First-principles data

excess helium atom in a-Ti37Al27C36, in one cell, at the highest saddle of the easiest endless path, with nearby atoms Al 2.14, Al 2.15, Al 2.20, C 2.24, C 2.35, Ti 2.51, Ti 2.53, Ti 2.95, Ti 3.17, Ti 3.20 Å away | r²SCAN (remark: a learned potential made the glass) | imaginary mode frequency of He, lowest of three, host atoms frozen 140 1/cm | frequency of the second-lowest of the three helium vibrational modes with the host held fixed 552 1/cm | wavenumber of the highest of three localised helium modes in a rigid host 610 1/cm